Computed values

Q: What does PBEsol give for Al₄InSb₄P in Cm?
A: The bulk modulus B0 is 56 GPa.

Q: What does PBEsol0 give for TaNaLi₂S₄ in P-42m (+4.5% biaxial strain in the (001) plane)?
A: The calculated band-gap energy is 4.9 eV.

Task: estimate the PBEsol result for CaAlGaSe4 in Ama2.
Answer: arithmetic mean of the Voigt and Reuss shear moduli 21.98 GPa, VRH-averaged elastic modulus E 55.18 GPa, VRH Poisson's ratio 0.255, longitudinal acoustic velocity (polycrystalline average) 3.898 km s⁻¹ and speed of sound (shear waves, polycrystal) 2.235 km s⁻¹

Task: estimate the r2SCAN result for Pd₃NiNb₄Ta₄ in I4mm (at 6 GPa).
Answer: DOS near EF (about ±0.4 eV) 0.729 states/eV per atom

Q: What does PBEsol give for CuBSSe in Cc?
A: The harmonic average of the effective mass of holes over crystal directions is 0.350 m0, the arithmetic mean of the Voigt and Reuss shear moduli is 58.97 GPa, the VRH-averaged elastic modulus E is 150.8 GPa, the VRH Poisson's ratio is 0.279 and the longitudinal acoustic velocity (polycrystalline average) is 6.145 km s⁻¹.

Q: What does PBEsol give for GaNbY in P4/nmm (on the lattice of YNbSi)?
A: The DOS near EF (about ±0.2 eV) is 0.850 states/eV per atom, the direction-averaged ωp is 3.805 eV, the Drude plasma frequency for light polarized in the basal plane is 4.346 eV, the mean ρ0 × λ over crystal directions is 14.82 10⁻¹⁶ Ω m² and the basal-plane resistivity scaling figure of merit (ρ0λ) is 11.78 10⁻¹⁶ Ω m².

Q: What does MGGAC give for CuRh₃ in P4/mmm?
A: The DOS near EF (about ±0.2 eV) is 0.981 states/eV per atom and the Fermi-surface average of vF is 3.989 10⁵ m/s.

Q: What does PBEsol give for AlLiRb₂F₆ in P-3m1 (-3% biaxial strain in the (11-20) plane) (remark: without LO-TO splitting)?
A: The ω_max(Γ) is 729 1/cm.

Q: What does r2SCAN0+SOC give for Pb3ZnS4 in Amm2 (remark: doubtful: the k-points may have missed a band edge, or a crossing of bands)?
A: The calculated band-gap energy is 1.8 eV.

Task: estimate the SevenNet-0 (machine-learned potential) result for RhW₃ in Pm-3n.
Answer: arithmetic mean of the Voigt and Reuss shear moduli 82.80 GPa, VRH-averaged elastic modulus E 229.8 GPa, elastic stiffness c11 580.8 GPa, elastic stiffness c12 222.5 GPa, elastic stiffness c44 46.49 GPa and VRH Poisson's ratio 0.388

Q: What does r2SCAN+rVV10 give for NiMnCo₂B₂ in Fmm2 (+1.5% shear strain between [001] and [100])?
A: The magnetization M is 1.1 μB per atom.

Task: estimate the r2SCAN result for Pd₃Si₂ in R-3m (-1.2% biaxial strain in the (0001) plane).
Answer: calculated band-gap energy 0.0 eV